Calculated properties

RPBE//rev-vdW-DF2 gives the reaction CHNH* → HCN* + H* on Al/Ru-terminated RuAl(110) an E_a from the adsorbed reactant of 1.23 eV. r2SCAN+rVV10//rev-vdW-DF2 gives the reaction SiH3N(CH3)2* → SiH2N(CH3)2* + H* on Si-terminated NiSi2(111) precovered with 5.2 CH2CHCH2 per nm² (1.15 nm² cell) (remark: the same calculation in rev-vdW-DF2 missed its lab check on clean surfaces' barriers; the surface itself rearranges; the layer has a lower arrangement that the search missed; the search may have missed a lower arrangement of the layer; the barrier may be too low, as DFT didn't follow the whole path) an E_a from the adsorbed reactant of 2.09 eV.